formula, space group, theory, remark, magnetic moment [μB per atom]
LaO5Tc, Cc, r²SCAN, -, 0.0
LiNi12O13, R-3, r²SCAN, -, 0.0
ScHO, Pnma, HSE06, -, 0.0
B12Sc5Ta2, C2/m, r²SCAN, -, 0.0
BaNbO3, P63/mmc, r²SCAN, -, 0.0
B2MnReTa, P4/mbm, r²SCAN, -, 0.0
CsInTe2, I-42d, r2SCAN+rVV10, -, 0.0
B6CaGe2, R3m, r²SCAN, -, 0.0
Be2Fe2GeSiO8, R3, r2SCAN+U, the magnetic order is undecided, 0.0
La2NiO6Ti, P-1, r2SCAN+U, -, 0.0
Al2AsS4, P4/nnc, r²SCAN, -, 0.0
CrGeTa, P-62m, r²SCAN, -, 0.8